Crystal, Case, Functional, Remark, "Core-level Co 2p3/2 binding energy (from the Fermi level, calibrated to one measured line) [eV]"
adsorbate-free (111) surface of CoSi2 with Si/Co/Si as its top three atomic layers, "surface Co atom (bonded to 7 Si, and to Cl of the adsorbate; 0.5 Å below the adsorbate-free surface's top heavy atom) beside reacted HfCl4 (split into Cl3Hf (on Co and Si) and Cl (on Co and Si)), coverage 0.91 × 10¹⁴ cm⁻²", r2SCAN ΔSCF on r2SCAN+rVV10 geometries, "its lab check passed, but had no case like this; its calibration, in a metal, may not carry over; other products may be lower", 778.27
bare Co(0001) surface, "surface Co atom (bonded to 9 Co, and to Mo of the adsorbate; 0.2 Å below the adsorbate-free surface's top heavy atom) beside the adsorbed product of the step MoF6 → MoF5* + F*, coverage 1.19 × 10¹⁴ cm⁻²", RPBE ΔSCF on r2SCAN+rVV10 geometries, "its lab check passed, but had no case like this; its calibration, in a metal, may not carry over; the product may have lower forms; about the mean of a spin-split line", 778.17